Simulation summary

We ran WC on the (110) B2NP surface [Pmc21] (5.0 Å thick film) and found that its ionization potential is 5.42 eV.

We ran PBEsol on the (11-20) InBiTe2 surface [R-3m] (9.0 Å thick film) and found that its ionization potential is 4.18 eV.

We ran HSE06 on the (010) surface of Ga5P4Sb [Cm] (7.9 Å film) and found that its ionization potential is 5.58 eV.

When the (001) orthorhombic GdVO3 surface (7.9 Å thick film) is calculated with HSE06 (remark: not the ground state), the ionization potential is 4.24 eV.

We ran HSE06+D3 on a 2D sheet of Sb2SeTe2 [C2/m] (2L) and found that its ionization potential is 5.12 eV.

When the (11-20) CsScCdBr6 surface [P312] (7.0 Å thick film) is calculated with HSE06, the ionization potential is 7.85 eV.

We ran r2SCAN+D3(BJ) on the (010) Fr2Zn2Te3 surface [C2/m] (6.7 Å thick film) (remark: doubtful: the cell's symmetry or starting geometry may have kept it from a lower structure) and found that its ionization potential is 4.06 eV.

When the (100) KInTe2 surface [I4/mcm] (12.8 Å thick film) is calculated with PBEsol, the ionization potential is 5.36 eV.

We ran r2SCAN+D3(BJ) on the (001) tetragonal YNbO4 surface [I41/a] (13.6 Å thick film) and found that its ionization potential is 7.57 eV.

We ran HSE06 on the (100) surface of In4AlPAs4 [I-4m2] (4.2 Å film) and found that its ionization potential is 5.61 eV.

When the (10-10) Li4SrBi2 surface [R-3m] (6.9 Å thick film) is calculated with LDA, the ionization potential is 3.32 eV.

When the (110) surface of NaRaIrH6 [F-43m] (8.4 Å film) is calculated with r2SCAN+rVV10+SOC (remark: doubtful: the cells may differ in a second way, such as a distortion that only some of them made, so their differences needn't come from the stated change), the ionization potential is 4.54 eV.